Calculated properties

Ge (No. 166), neutral Ge vacancy, (111) biaxial strain ε = +1.6%, 32-atom cell, relative to the pure elements by GFN1-xTB (tight binding) => formation energy E_f 1.20 eV [expt.: Ge (Fd-3m): vacancy formation energy = 2 eV (from quenched-in acceptor attributed to vacancy, quenching)]
EuB₆ (No. 221), neutral B vacancy, europium-rich, 28 atoms/cell by SevenNet-l3i5 (machine-learned potential) => formation energy E_f 1.80 eV